According to DFT (PBE), RuPd2NiGe4 (Pm) has a density of states N(E) averaged over approximately EF ± 0.2 eV of 0.367 states/eV per atom.
At the DFT (PBEsol) level, Ta4VN5 (I4/m) shows a density of states N(E) averaged over approximately EF ± 0.2 eV of 0.467 states/eV per atom, a spin polarization near the Fermi level of 28.32 % and a largest atomic spin magnetic moment of 1.360 μB.
At the DFT (PBEsol) level, SmPd2Al2 (I4/mmm) shows a density of states N(E) averaged over approximately EF ± 0.2 eV of 2.414 states/eV per atom, a spin polarization near the Fermi level of 72.51 % and a largest atomic spin magnetic moment of 5.599 μB.
At the revPBE level, TiNbN2 (P-6m2) (pressure: 2 GPa) shows a density of states N(E) averaged over approximately EF ± 0.2 eV of 0.450 states/eV per atom and an average band velocity magnitude at EF of 3.733 10⁵ m/s.
At the DFT (r2SCAN) level, SnPbGe2 (Pmm2) shows a density of states N(E) averaged over approximately EF ± 0.2 eV of 0.145 states/eV per atom.
According to LAK, B2 AgZn (-1.5% biaxial strain parallel to (001)) has a density of states N(E) averaged over approximately EF ± 0.2 eV of 0.249 states/eV per atom, an average band velocity magnitude at EF of 14.91 10⁵ m/s and a half-trace of the in-plane stress tensor (compression negative) of -0.222 GPa.
According to DFT (PBE), TiVCo2 (Pmm2) (+1.2% biaxial strain in the (001) plane) has a density of states N(E) averaged over approximately EF ± 0.2 eV of 1.357 states/eV per atom, an average band velocity magnitude at EF of 2.283 10⁵ m/s, a strain energy of 3.224 meV/atom and a half-trace of the in-plane stress tensor (compression negative) of 3.074 GPa.
According to DFT (PBEsol), IrPtCoAl3 (P4mm) (+1.6% uniaxial strain along [100]) has a density of states N(E) averaged over approximately EF ± 0.2 eV of 0.425 states/eV per atom, a strain energy of 1.602 meV/atom and a uniaxial stress (tension positive) of 2.327 GPa.
According to LDA (VWN), B2NP (P-3m1) has a density of states N(E) averaged over approximately EF ± 0.2 eV of 0.289 states/eV per atom and an average band velocity magnitude at EF of 9.713 10⁵ m/s.
According to DFT (PBE), HfNi2Sb (P6_3/mmc) (+1.5% biaxial strain parallel to (11-20)) has a density of states N(E) averaged over approximately EF ± 0.2 eV of 0.679 states/eV per atom, a strain energy of 4.127 meV/atom and a half-trace of the in-plane stress tensor (compression negative) of 2.743 GPa.
At the DFT (LDA) level, AuFeP (P-62m) shows a density of states N(E) averaged over approximately EF ± 0.2 eV of 0.910 states/eV per atom, a spin polarization near the Fermi level of -40.05 % and a largest atomic spin magnetic moment of 2.504 μB.
According to DFT (LDA), In2NSb (P-4m2) (remark: doubtful) has a density of states N(E) averaged over approximately EF ± 0.2 eV of 0.393 states/eV per atom and an average band velocity magnitude at EF of 5.477 10⁵ m/s.